[PBE] LiCa₄GaAs₄ (No. 8), neutral Liᵢ center, 30-atom supercell, elemental reference states (remark: doubtful): formation energy = -0.46 eV
[PBE] CsInMoWO₈ (No. 156), neutral V_O center (site 4 of 4), 36-atom supercell, elemental reference states: formation energy = 4.11 eV
[PBE+D3(BJ)] gallium monosulfide (GaS) (No. 166), neutral V_S center, 28-atom supercell, S-rich conditions: formation energy = 3.07 eV
[LDA] ordered Sn₀.₂₅Ge₀.₇₅ (No. 115), neutral V_Ge center (next to 2 Ge and 2 Sn), 32-atom supercell, Ge-rich conditions: formation energy = 1.91 eV
[PBE] TiTaN₂ (No. 164), neutral V_Ti center, 36-atom supercell, elemental reference states: formation energy = 2.65 eV
[PBE] ordered Ge₀.₅Si₀.₅O₂ (No. 14), neutral V_Ge center, 36-atom supercell, elemental reference states: formation energy = 10.52 eV
[PBEsol] Cd3SeTe2 (C2), neutral Se vacancy, 24-atom cell, from the pure elements: formation energy = 2.08 eV
[r²SCAN] rock-salt hafnium mononitride (No. 225), neutral Cᵢ center, 32-atom supercell, N-rich conditions (remark: doubtful): formation energy = 4.04 eV